Calculated properties

We ran r²SCAN with HSE06 band edges on Sc substituting for Al in GaAl3P4 [#215] (ordered alloy) and found that its sole stable charge state is 0.00 e.